First-principles data

We ran r2SCAN with semicore states on a Ga atom (bonded to 5 O at 1.88 to 2.05 Å) in amorphous indium gallium zinc oxide with an atomic ratio of In:Ga:Zn = 1:3:6 (sample 2, generated by quenching, no defect introduced) (remark: such values missed their lab check; a learned potential made the glass) and found that its gallium-71 quadrupolar coupling C_Q is 18.7 MHz. We ran optB88-vdW//rev-vdW-DF2 on NiAs-type VP (P63/mmc) (remark: not checked against measurements) and found that its enthalpy of formation at 298 K from solid V and black phosphorus (harmonic approximation) is -0.809 eV atom⁻¹. When a Zn atom (bonded to 5 O at 1.91 to 2.16 Å) in amorphous InGaZnO4 of low density (5.53 g/cm³) (defect-free, quenched sample 3) is calculated with r2SCAN with semicore states (remark: such values missed their lab check; a learned potential made the glass), the ⁶⁷Zn quadrupolar coupling constant C_Q is -9.1 MHz. When N on O's site in monoclinic HfO2 (P21/c) (on the O site with 3 Hf neighbours at a mean 2.08 Å, net spin 0 μB at charge +3 and 1 μB at charge +2, in a metastable form at charge +2) is calculated with DD-r2SCAN + one-dimensional multiphonon theory with HSE06 coupling (remark: one charge is never the lowest (negative U); a lower electronic state was found; the carrier changes its orbital on the way; one vibration describes it poorly; from an extrapolated curve; near or past the s-wave limit, so it only shows fast capture; such values missed their lab check badly, and real capture can be far faster), the direct non-radiative multiphonon capture cross-section for electrons at 300 K, defect initially in charge state +3 is 5.1e-13 cm². We ran PBEsol+SOC + Boltzmann transport on bare, step-free C11b WSi2(001) surface with Si as the terminating layer (surface termination: first layer 1.29 Å above second layer ((W)), primitive in-plane cell) (remark: the same calculation in r2SCAN missed its lab check on pure metals) and found that its diffuse scattering fraction 1 - p (0 for specular scattering) is 0.027, its slope of film resistivity versus inverse thickness per surface, thick-film limit is 1.48 μΩ cm nm, its 1 - p, unrelaxed (0 for a specular surface) is 0.022 and its excess resistivity × film thickness per surface, thick-film limit, assuming completely diffuse surface scattering is 55.48 μΩ cm nm. When an N atom (in C11H24HfN3, which has no bond to the surface; bonded to 2 C and Hf; one of 2 alike) of reacted HfCp(NMe2)3 (turned into C11H24HfN3 (with H from the slab, with no bond to the surface)) on Ru(0001) with 1 ML of H in fcc sites (adsorbed at an areal density of 0.99/nm²) is calculated with r2SCAN ΔSCF on r2SCAN+rVV10 geometries (remark: not checked against measurements; other products may be lower), the initial-state part of the N 1s shift (relative to N bonded to 2 C and Hf in gaseous HfCp(NMe2)3, after adding the adsorbate-free surface's work function) is 2.65 eV. We ran r²SCAN on a Si_Al substitutional defect at the Σ3 (112)[1-10] symmetric tilt GB in Al3Sc (L1_2) (replacing aluminum 0.3 Å from the grain-boundary plane, one solute atom for every 1.64 nm²) (remark: not checked against measurements) and found that its segregation energy from substitutional solution in the Al3Sc bulk (negative when the solute is bound) is -0.52 eV. We ran PBEsol (partly with r2SCAN force constants) + T-matrix and Boltzmann transport on Sb replacing Al (SbAl) in aluminum nitride AlN (charge state 0, orientational average) (remark: the same calculation in r2SCAN missed its lab check) and found that its κ_ph (T = 300 K, n_def = 1 × 10¹⁷ cm⁻³) is 310 W/mK, its lattice component of the thermal conductivity at 300 K with 1 × 10¹⁸ defects per cm³ is 291 W/mK, its lattice heat conductivity for 1 × 10¹⁹ defects per cubic centimeter at 300 K is 219 W/mK, its κ_ph (T = 300 K, N_def = 1 × 10²⁰ cm⁻³) is 92.3 W/mK and its lattice thermal conductivity κ_L (300 K, 1e21 defects/cm³) is 23.5 W/mK. When the gas-phase reaction Cu(nacnac)(N2) → Cu(nacnac) + N2 (nacnac: N,N'-dimethyl-2,4-pentanediiminato) is calculated with ωB97M-V//PBE0-D3(BJ) (remark: this method missed its lab check), the bond dissociation energy at 298 K (as an enthalpy) is 41.8 kJ mol⁻¹, the Gibbs free energy change of the reaction at 298 K and 1 bar is 1 kJ mol⁻¹, the Gibbs free energy change of the reaction at 500 K and 1 bar is -29 kJ mol⁻¹ and the Gibbs free energy change of the reaction at 700 K and 1 bar is -58 kJ mol⁻¹. When the surface reaction Al(CH3)3(ads) + TiBr4(ads) → Al(CH3)3Br(ads) + TiBr3(ads) on Al-terminated Al3Ti(110) is calculated with r2SCAN+rVV10//rev-vdW-DF2 (remark: the same calculation in rev-vdW-DF2 missed its lab check; may include the slab's own magnetism; the program warned about an electronic state), the activation energy relative to the separately adsorbed reactants is 1.27 eV. When aqueous [Pb(H2O)6]²⁺ (distorted pentagonal pyramidal, singlet) is calculated with B3LYP-D4/C-PCM with no outer waters, the shortest lead–water bond length is 2.496 angstrom and the longest Pb–O(H2O) bond is 2.748 angstrom. When a surface Ni atom (bonded to 4 Si, and to C and Al of the adsorbate; 0.3 Å above the adsorbate-free surface's top heavy atom) beside intact adsorbed AlMe2Cl on bare NiSi(010), in the setting Pnma, whose b is the shortest axis (coverage 0.89 per nm²) is calculated with PBEsol ΔSCF on r2SCAN+rVV10 geometries (remark: its lab check passed, but had no case like this; the thin slab distorts; the surface is metastable, as it has a lower form; its calibration, in a metal, may not carry over; at best metastable, as a reacted form is lower), the Ni 2p3/2 BE (vs. E_F, one-point calibration to experiment) is 853.08 eV.